diffusion of the pair of substitutional C and a vacancy on N sites along the Σ3 (111)[1-10] symmetric tilt grain boundary in rock-salt TiN by RPBE (remark: not checked against measurements) => segregation energy from the same defect in bulk TiN (negative if bound) -0.14 eV